Calculated properties

We ran PBE+D3(BJ) on Se2S in C2 (-2% biaxial strain in the (001) plane) and found that its longest Se–neighbour distance in the first coordination sphere is 2.445 Å and its strain perpendicular to the (001) plane is 0.983 %.
When BiSbSeTe2 in Cm, No. 8 (-0.8% uniaxial strain along [100]) is calculated with r2SCAN+D3(BJ), the longest Se–neighbour distance in the first coordination sphere is 3.276 Å and the ⟨ε⊥⟩ is 0.161 %.
We ran GGA-PBEsol on La2AuCuSe4 (lanthanum gold copper selenide) in Pma2, No. 28 (-2.4% biaxial strain in the (001) plane) and found that its longest Se–neighbour distance in the first coordination sphere is 2.971 Å and its strain perpendicular to the (001) plane is 2.930 %.
When SnTiO2Se in Pmm2, No. 25 (at 5 GPa) is calculated with GGA-PBEsol, the longest Se–neighbour distance in the first coordination sphere is 2.788 Å and the (V − V0)/V0 is -10.55 %.
When PtSSe in C2/m (-0.8% biaxial strain in the (001) plane) is calculated with PBE+D3(BJ), the longest Se–neighbour distance in the first coordination sphere is 2.516 Å and the strain perpendicular to the (001) plane is 0.060 %.
We ran r²SCAN on TaNSe in P21/c, No. 14 (+0.8% uniaxial strain along [010]) and found that its longest Se–neighbour distance in the first coordination sphere is 3.474 Å.
We ran r²SCAN on RbBSe3 in P21/c, No. 14 (-0.8% biaxial strain in the (100) plane) and found that its longest Se–neighbour distance in the first coordination sphere is 2.089 Å and its strain perpendicular to the (100) plane is 0.555 %.
We ran r²SCAN on ZnCdIn4Se8 (zinc cadmium indium selenide) in C2, No. 5 (+0.5% uniaxial strain along [001]) and found that its longest Se–neighbour distance in the first coordination sphere is 2.654 Å and its ⟨ε⊥⟩ is -0.128 %.
When Cd5HgSe6 in Cm (+2.4% uniaxial strain along [100]) is calculated with GGA-PBEsol, the longest Se–neighbour distance in the first coordination sphere is 2.670 Å and the ⟨ε⊥⟩ is -0.878 %.
We ran GGA-PBE on Al2SeS in Pmn21, No. 31 and found that its longest Se–neighbour distance in the first coordination sphere is 2.479 Å.
We ran r2SCAN+D3(BJ) on HfNbSe4 (hafnium niobium selenide) in P2/m, No. 10 (at 2 GPa) and found that its longest Se–neighbour distance in the first coordination sphere is 2.636 Å and its (V − V0)/V0 is -4.663 %.
When BiSb3Se4Te2 in Pm, No. 6 (-1.5% biaxial strain in the (001) plane) is calculated with PBE+D3(BJ), the longest Se–neighbour distance in the first coordination sphere is 2.914 Å and the strain perpendicular to the (001) plane is 1.675 %.
We ran GGA-PBE on FeCr2S2Se2 in C2/m, No. 12 (-1.6% biaxial strain in the (001) plane) and found that its longest Se–neighbour distance in the first coordination sphere is 2.554 Å and its strain perpendicular to the (001) plane is 1.069 %.
We ran GGA-PBEsol on Mg2Zn2SeTe3 in Pm, No. 6 (+2% biaxial strain in the (001) plane) and found that its longest Se–neighbour distance in the first coordination sphere is 2.608 Å and its strain perpendicular to the (001) plane is -1.394 %.
We ran PBE+D3(BJ) on HfSSe in Pm, No. 6 (-1% biaxial strain in the (001) plane) and found that its longest Se–neighbour distance in the first coordination sphere is 2.666 Å and its strain perpendicular to the (001) plane is 0.383 %.
We ran GGA-PBE on CrVSe4 (chromium vanadium selenide) in Imma, No. 74 (at 2 GPa) and found that its longest Se–neighbour distance in the first coordination sphere is 2.487 Å and its (V − V0)/V0 is -5.937 %.